According to r²SCAN+rVV10, monoclinic CaCuOI$_2$ [C2/m, No. 12] (spin polarization neglected) has a calculated minimum direct band gap of 1.46 eV.